Simulation summary

[DFT-r2SCAN] V₃Si₅C₈ (space group P3m1, no. 156), lattice parameters set to Nb₃Si₅C₈ values: net moment = 0.19 μB/atom
[DFT-PBEsol] NiRu₃WSi₅ (space group P4mm, no. 99): volume = 12.4 Å³/atom
[DFT-r2SCAN] In₅Ga₂As₂Sb₅ (space group R3m, no. 160): density = 5.543 g/cm³, mean distance to the nearest neighbour = 2.678 Å, lattice constant a = 4.465 Å, lattice constant c = 76.62 Å, mean distance from the In site to its 4 nearest neighbours = 2.762 Å
[DFT-HSE06] Nb₃MnSi₂Sn₂ (space group P-6m2, no. 187), lattice parameters set to Nb₃TiSi₂Sn₂ values: computed band gap = 0.00 eV
[OFR2] Ga₃As₂Sb (space group P-3m1, no. 164), lattice parameters set to In₃As₂Sb values: density of states within about 0.2 eV of the Fermi level = 0.510 states/eV per atom
[PET-OMat-S (machine-learned potential)] TaWN2 (space group P-6m2), -1.2% biaxial strain in the (0001) plane: energy relative to the unstrained cell = 5.928 meV/atom, mean in-plane stress, positive in tension = -7.250 GPa
[DFT-r2SCAN] TiRh3 (space group Pm-3m), +3.6% biaxial strain in the (110) plane: mean Fermi velocity = 3.865 10⁵ m/s, energy relative to the unstrained cell = 51.57 meV/atom, mean in-plane stress, positive in tension = 15.85 GPa
[DFT-HSE06] Cu₃Lu₃SeS₅ (space group P31m, no. 157): computed band gap = 2.49 eV